First-principles data

| Crystal | Space group | Functional | Remark | Enthalpy of mixing ΔH_mix from the C2/m end members CaAs3 and CaP3 [meV per atom] |
|---|---|---|---|---|
| monoclinic CaAsP2 | C2/m, no. 12 | TPSS | doubtful: it includes the strain energy of another functional's geometry | 35.48 |